Calculated properties

cubic LaSe (100) deposited on cubic HfO2 (111) by r2SCAN+rVV10 → shortest distance across 2.42 Å, interface dipole -0.426 eV
trigonal Ta2C (0001) deposited on trigonal La2O3 (0001) by r2SCAN+rVV10 → shortest distance across 2.20 Å, interface dipole 3.28 eV
antifluorite Ir2P (110) deposited on cubic La2Hf2O7 (110) by r2SCAN+rVV10 → shortest distance across 2.08 Å, interface dipole 1.86 eV
hexagonal NbN (10-10) deposited on tetragonal HgCdTe2 (001) [zincblende (100)] by r2SCAN+rVV10 → shortest distance across 3.09 Å, interface dipole 0.358 eV
hexagonal SrAgP (10-10) deposited on cubic Si (100) by r2SCAN+rVV10 → shortest distance across 2.28 Å, interface dipole -1.26 eV
C2/c PrNbO4(010) on Fd-3m C(111) by r2SCAN+rVV10 → shortest distance across 1.43 Å
cubic Si (110) deposited on trigonal GeO2 (10-10) by r2SCAN+rVV10 → shortest distance across 1.62 Å
monoclinic Ni3Sn4 (001) deposited on cubic BAs (110) by r2SCAN+rVV10 → shortest distance across 2.08 Å, interface dipole -0.641 eV
cubic ZnSe (110) deposited on cubic Si (100), coincidence cell 2 by r2SCAN+rVV10 → shortest distance across 2.30 Å
face-centered cubic Ag (111) deposited on grossite CaAl4O7 (100), coincidence cell 2 by r2SCAN+rVV10 → shortest distance across 2.38 Å, interface dipole 1.02 eV
rhombohedral Bi (01-12) deposited on wolframite-type NiWO4 (010) by r2SCAN+rVV10 → shortest distance across 3.26 Å, interface dipole -0.785 eV
hcp Os (0001) deposited on cubic BaSe (100) by r2SCAN+rVV10 → shortest distance across 2.64 Å, interface dipole 3.11 eV